Calculated properties

amorphous InGaZnO4 of low density (5.53 g/cm³), O atom (bonded to 3 In and 1 Zn; to 2 In and 1 Zn without the defect; 3.90 Å from the defect) at an O vacancy holding one H (charge -1; as H on metal; the missing O was bonded to 1 In, 1 Ga and 1 Zn; nearest metals Zn at 1.8 Å, In at 2.4 Å, Ga at 2.8 Å, In at 2.9 Å and Zn at 3.0 Å) | r2SCAN (remark: such values missed their lab check; a learned potential made the glass; metals trap two of the electrons, and in HSE06 such forms are almost never as stable as charge +1; includes a lasting rearrangement of the glass) | ¹⁷O NMR quadrupolar coupling parameter C_Q: -3.50 MHz | quadrupole asymmetry parameter η: 0.39